Computed values

r2SCAN gives Sc3Mg2Al (P4/mmm) a plasma frequency of 3.04 eV, a rms Fermi velocity of 3.59 ×10⁵ m/s, a resistivity times mean free path of 20.7 ×10⁻¹⁶ Ω m², a lowest plasma frequency of 2.75 eV, a highest plasma frequency of 3.17 eV and a resistivity times mean free path along best axis of 18.3 ×10⁻¹⁶ Ω m².
r2SCAN predicts that tetragonal CsScO2 (I-42d) has a mean electron effective mass of 0.41 electron masses.
r²SCAN+rVV10 predicts that orthorhombic RbTlPdBr4 (Pmmm) has a mean Bader basin volume (Rb) of 27.3 Å³, a mean Bader basin volume (Tl) of 31.1 Å³, a mean Bader basin volume (Pd) of 23.4 Å³ and a mean Bader basin volume (Br) of 36.0 Å³.
r2SCAN gives Y2AgZn3Ga4 (P-4m2) a mean Bader basin volume (Y) of 16.8 Å³, a mean Bader basin volume (Ag) of 20.9 Å³, a mean Bader basin volume (Zn) of 17.2 Å³ and a mean Bader basin volume (Ga) of 19.3 Å³.
r2SCAN gives tetragonal Ba2SrIn (I-4) a nearest neighbours (Sr–In) of 3.55 Å and a nearest neighbours (Ba–In) of 3.58 Å.
r2SCAN gives tetragonal Y2Pt4SnGe3 (P-4m2) a states at Fermi level with spin-orbit coupling of 0.61 per eV per atom.
r²SCAN+rVV10 gives monoclinic C6H4BrNO2Pb (C2/c) a shear modulus of 7.3 GPa, a Young's modulus of 19.0 GPa, a Poisson ratio of 0.30, a density of 3.55 g/cm³, a hydrostatic bulk modulus of 14.5 GPa and a universal anisotropy index of 4.4.
HSE06 predicts that triclinic C5H5AgClN5O4 (P-1) has a computed least direct gap of 4.30 eV and a computed band gap with spin-orbit coupling of 4.28 eV.
r2SCAN gives hexagonal Y5Sb3F (P63/mcm) a mean Bader basin volume (Y) of 17.7 Å³, a mean Bader basin volume (Sb) of 38.1 Å³ and a mean Bader basin volume (F) of 14.9 Å³.
r2SCAN gives Pd4Au3Sn (I4/mmm) a volume of 16.5 Å³ per atom.
r2SCAN predicts that YSc4Hf (Amm2) has a magnetisation of 0.14 T and a spin polarisation at Fermi level of -5 %.
r2SCAN predicts that monoclinic Hf6Fe2N (P21/c) has an electrons per atom (filled shells, Hf 5d) of 3.0, a band centre from the Fermi level (filled shells, Hf 5d) of -2.04 eV, an electrons per atom (filled shells, Fe 3d) of 6.9, a band centre from the Fermi level (filled shells, Fe 3d) of -1.88 eV, an electrons per atom (filled shells, N 2p) of 4.1 and a band centre from the Fermi level (filled shells, N 2p) of -5.17 eV.
r2SCAN predicts that monoclinic Ba2Ca2Ga3 (C2/m) has a log moment slope with log volume of -0.26 and a hydrostatic bulk modulus of 21.7 GPa.
r2SCAN gives hexagonal ZrCu2 (P6/mmm) a states at the Fermi level of 0.43 per eV per atom.
r²SCAN+rVV10 shifted to the HSE06 gap predicts that rhombohedral KLaSe2 (R-3m) has a refractive index at 589 nm (across c) of 2.43 and a refractive index at 589 nm (along c) of 2.27.
r²SCAN+rVV10 shifted to the HSE06 gap predicts that monoclinic C4H4ILiO5 (P21/c) has a refractive index at long wavelengths of 1.75, an electronic permittivity of 3.06, a refractive index at 589 nm of 1.80, a birefringence at long wavelengths of 0.269, a birefringence at 589 nm of 0.308 and a Abbe number of 18.
r2SCAN predicts that Ni3Zn (I4/mmm) has a log moment slope with log volume of 1.09 and a hydrostatic bulk modulus of 192 GPa.
r2SCAN gives tetragonal Hf2Ni9Sn (P4/mmm) an absorption of a small sphere in water (400 to 700 nm) of 12 μm²/μm³ and an absorption of a small sphere in water (700 to 1350 nm) of 2.4 μm²/μm³.
r²SCAN+U predicts that triclinic BiMn2SnO6 (P1) has a shear modulus of 52.1 GPa, a Young's modulus of 138 GPa, a Poisson ratio of 0.33, a density of 7.03 g/cm³, a hydrostatic bulk modulus of 126 GPa and a universal anisotropy index of 0.59.
r2SCAN gives cubic Ti2FeNi (Fm-3m) a mean Bader charge (Ti) of 1.29 e, a mean Bader charge (Fe) of -1.23 e and a mean Bader charge (Ni) of -1.35 e.
r²SCAN+U gives monoclinic Na2TiV2O6 (C2/m) a hole mass (along a) of 2.1 m_e, a hole mass (along b) of 10 m_e and a hole mass (normal to the ab plane) of 30 m_e.
r2SCAN predicts that rhombohedral Sc4PdPt2Ag (R-3m) has a bulk modulus of 128 GPa.
r2SCAN gives tetragonal Zn2InGa9 (I41/amd) an absorption of a small sphere in water (400 to 700 nm) of 3.8 μm²/μm³ and an absorption of a small sphere in water (700 to 1350 nm) of 1.1 μm²/μm³.
Experimentally, YAlO3 (GdFeO3-type perovskite, Pnma) has a bulk modulus of 192 GPa (isothermal, from high-pressure compression). Experimentally, YAlO3 (Pnma) has a density of 5.37 g/cm³ (298 K, Ce-activated). r2SCAN predicts that orthorhombic yttrium orthoaluminate (Cmcm) has a shear modulus of 63.6 GPa, a Young's modulus of 163 GPa, a Poisson ratio of 0.28, a density of 4.25 g/cm³, a hydrostatic bulk modulus of 116 GPa and a universal anisotropy index of 1.2.